DFT results

* CuPdS2 in P2_1/c, #14: DFT-r2SCAN net magnetic moment μ 0.00 μB/atom
* Hf3TiO8 in I-42m, #121: DFT-r2SCAN net magnetic moment μ 0.00 μB/atom
* Ca2Al3Sn in R-3m, #166: DFT-r2SCAN net magnetic moment μ 0.00 μB/atom
* ThRu2Ge2 in I4/mmm, #139: rev-vdW-DF2 net magnetic moment μ 0.00 μB/atom